DFT results

Formula & Space group & Theory & Remark & Result \\
\hline
Gd1 Sn4 Ti6 & R-3m & DFT (r2SCAN) & - & mean Bader atomic volume of gadolinium 18.8 Å³; mean Bader atomic volume of titanium 14.1 Å³; mean Bader atomic volume of tin 30.1 Å³ \\
Al1 Ca1 Ir1 Si2 & I-4m2 & DFT (r2SCAN) & - & lightness in the CIE L*a*b* color space 76; a* value 1; CIELAB b* 3; chroma (C*$_{ab}$) 3 \\
TiPt9In2 & P4/mmm & DFT (r2SCAN) & - & titanium 3d density of states at the Fermi energy per eV per titanium atom 0.23; platinum 5d density of states at the Fermi energy per eV per platinum atom 0.68; indium 5s density of states at the Fermi energy per eV per indium atom 0.055; indium 5p density of states at the Fermi energy per eV per indium atom 0.057 \\
Mg3 Pd1 Y3 Zn2 & P-62m & DFT (r2SCAN) & - & ε$_2$ at 0.5 eV excluding the intraband (Drude) term 70; ε$_2$ at 0.75 eV excluding the intraband (Drude) term 39; ε$_2$ at 1 eV excluding the intraband (Drude) term 30; ε$_2$ at 1.25 eV excluding the intraband (Drude) term 19; ε$_2$ at 1.5 eV excluding the intraband (Drude) term 20; ε$_2$ at 2 eV excluding the intraband (Drude) term 19 \\
C$_7$H$_{11}$ClN$_2$OS & C2 & r2SCAN+rVV10 & - & electron density-of-states effective mass 14 m_e; N$_c$ at 300 K 1.3e+21 cm⁻³; splitting between the lowest and second-lowest conduction bands 0.18 eV; valence-band hole effective mass 16 m_e; density of states effective mass of holes 9.7 m_e; effective valence band density of states (300 K) 7.5e+20 cm⁻³ \\
CuGeS3 & P21/m & r2SCAN+rVV10 & - & minimum germanium–sulfur bond distance d$_{min}$ 2.22 Å; minimum copper–sulfur bond distance d$_{min}$ 2.28 Å \\
Cs1 O8 S2 Ti1 & P-1 & r2SCAN+U shifted to the HSE06 gap & - & principal index of refraction at λ = 589 nm with vibration direction 45° from c 1.64; principal refractive index at 589 nm (50° from a) 1.64; refractive index for 589 nm light polarised at an angle of 31° to the b-axis 1.66 \\
Ba1 N3 Zr2 & Immm & DFT (r2SCAN) & - & barium 5d density of states at the Fermi energy per eV per barium atom 0.45; zirconium 4d density of states at the Fermi energy per eV per zirconium atom 0.50; nitrogen 2p density of states at the Fermi energy per eV per nitrogen atom 0.057 \\
Al2 Au1 La8 & C2/m & DFT (r2SCAN) & - & D(E$_F$) 0.83 per eV per atom \\
La1 N6 Ta4 & Cmcm & DFT (r2SCAN) & - & average Bader charge of La 1.88 e; average Bader charge of Ta 2.15 e; average Bader charge of N -1.75 e \\
Cl5 La4 Tc1 & C2/m & r2SCAN+rVV10 & - & electric field gradient (EFG) V$_{zz}$ at technetium nuclei 22.2 ×10²¹ V/m²; Tc-site field-gradient asymmetry parameter 0.96; unsigned quadrupole coupling constant (QCC) of Tc 69.2 MHz; highest NQR transition frequency for Tc 10.6 MHz \\
La6 P2 Se3 Si1 & C2/m & r2SCAN+rVV10 & - & reflectance at 450 nm 30 %; reflectance at 550 nm 24 %; reflectance at 633 nm 21 %; reflectance at 650 nm 22 % \\
Bi1 In7 Sn4 & C2/m & DFT (r2SCAN) & - & ε$_2$ at 0.5 eV excluding the intraband (Drude) term 135; ε$_2$ at 0.75 eV excluding the intraband (Drude) term 81; ε$_2$ at 1 eV excluding the intraband (Drude) term 58; ε$_2$ at 1.25 eV excluding the intraband (Drude) term 46; ε$_2$ at 1.5 eV excluding the intraband (Drude) term 40; ε$_2$ at 2 eV excluding the intraband (Drude) term 27 \\
HfP2 & P4/nmm & DFT (r2SCAN) & - & ħω_p 5.21 eV; square root of the mean-square Fermi velocity 7.33 ×10⁵ m/s; ρ$_{0λ}$ product 14.7 ×10⁻¹⁶ Ω m²; minimum plasma frequency 2.42 eV; maximum plasma frequency 6.15 eV; ρ$_{0λ}$ along the best axis 11.1 ×10⁻¹⁶ Ω m² \\
C14H14CdCl2N2O4 & P-1 & r2SCAN + spin-orbit coupling & - & hole-band spin splitting 0.00 meV; k-linear spin-splitting coefficient of the valence band 0.00 eV Å; SOC-induced conduction-band spin splitting 0.00 meV; conduction-band spin-splitting constant α 0.00 eV Å \\
O2 Pb2 Ra1 Te1 & P2$_1$/m & r2SCAN+rVV10 & - & ΔH$_f$ -1.57 eV/atom \\
Ir1 Mn4 Zr5 & P4/mmm & DFT (r2SCAN) & - & number of electrons in occupied 4d states per Zr atom 3.3; DOS-weighted average of E − E$_F$ over occupied Zr 4d states -1.76 eV; number of electrons in occupied 3d states per Mn atom 5.6; DOS-weighted average of E − E$_F$ over occupied Mn 3d states -2.41 eV; number of electrons in occupied 5d states per Ir atom 8.0; DOS-weighted average of E − E$_F$ over occupied Ir 5d states -3.44 eV \\
Cl9 Cs3 P2 & P-3m1 & r2SCAN+rVV10 & - & electron density-of-states effective mass 2.0 m_e; N$_c$ at 300 K 7.1e+19 cm⁻³; splitting between the lowest and second-lowest conduction bands 0.10 eV; valence-band hole effective mass 0.95 m_e; density of states effective mass of holes 1.0 m_e; effective valence band density of states (300 K) 2.6e+19 cm⁻³ \\
Ag3As & Pm-3m & DFT (r2SCAN) & - & ε$_2$ at 0.5 eV excluding the intraband (Drude) term 22; ε$_2$ at 0.75 eV excluding the intraband (Drude) term 15; ε$_2$ at 1 eV excluding the intraband (Drude) term 9.0; ε$_2$ at 1.25 eV excluding the intraband (Drude) term 9.0; ε$_2$ at 1.5 eV excluding the intraband (Drude) term 9.7; ε$_2$ at 2 eV excluding the intraband (Drude) term 15 \\
dysprosium nickel borocarbide & I4/mmm & DFT (r2SCAN) & - & reflectance at 450 nm 52 %; reflectance at 550 nm 49 %; reflectance at 633 nm 52 %; reflectance at 650 nm 52 % \\
Rb2In7Bi & P-4m2 & DFT (r2SCAN) & - & calculated band gap with SOC 0.00 eV \\
Bi2 O1 Sc4 & I4/mmm & DFT (r2SCAN) & - & worst-axis resistivity scaling figure of merit ρ$_0$ × λ 49.0 ×10⁻¹⁶ Ω m² \\
K7(O2)6Cl & R-3 & hybrid DFT (HSE06) & - & calculated minimum direct band gap 2.36 eV \\
Pd8 Sr1 Zn4 & I4/mmm & DFT (r2SCAN) & - & ε$_2$ at 3 eV excluding the intraband (Drude) term 11; ε$_2$ at 5 eV excluding the intraband (Drude) term 4.4 \\
Fe3 Rh4 Ti1 & P4/mmm & DFT (r2SCAN) & - & position of the reflectivity dip 390 nm; reflectivity at the dip wavelength 59 % \\
Br4 Cs2 F2 Zr1 & C2/m & hybrid DFT (HSE06) & - & calculated minimum direct band gap 4.19 eV; calculated band gap with SOC 4.13 eV \\
Na4 Tb1 Te8 Y3 & R-3m & r2SCAN+rVV10 & - & minimum yttrium–tellurium bond distance d$_{min}$ 3.08 Å; minimum terbium–tellurium bond distance d$_{min}$ 3.09 Å; minimum sodium–tellurium bond distance d$_{min}$ 3.21 Å \\
C2 Mo1 Sc1 & P6$_3$/mmc & DFT (r2SCAN) & metallic, and in good metals electrons carry most of the heat & ratio of bulk to shear moduli (K/G) 2.69; compressional wave velocity 7.85 km/s; shear sound velocity 3.91 km/s; average elastic wave velocity v$_m$ 4.39 km/s; θ$_{Debye}$ 586 K; minimum lattice thermal conductivity 1.8 W/m-K \\
Mg1 Pd8 Te2 & C2/m & DFT (r2SCAN) & - & ħω_p 3.53 eV; square root of the mean-square Fermi velocity 4.61 ×10⁵ m/s; ρ$_{0λ}$ product 19.8 ×10⁻¹⁶ Ω m²; minimum plasma frequency 2.77 eV; maximum plasma frequency 4.13 eV; ρ$_{0λ}$ along the best axis 15.3 ×10⁻¹⁶ Ω m² \\
KCmO$_2$ & R-3m & DFT (r2SCAN) & - & electric field gradient (EFG) V$_{zz}$ at potassium nuclei -2.97 ×10²¹ V/m²; K-site field-gradient asymmetry parameter 0.00; unsigned quadrupole coupling constant (QCC) of K 4.34 MHz; highest NQR transition frequency for K 2.17 MHz; electric field gradient (EFG) V$_{zz}$ at oxygen nuclei 0.192 ×10²¹ V/m²; O-site field-gradient asymmetry parameter 0.07 \\
Co2 Ti3 W1 & P4/mmm & DFT (r2SCAN) & - & volume per atom 14.2 Å3/atom \\
Sr4CoFeO8 & Cmmm & r2SCAN+U & - & electron effective mass m$_e$* along the c direction 0.68 m_e; electron effective mass along [100] 0.82 m_e; m$_e$*[010] 1.7 m_e \\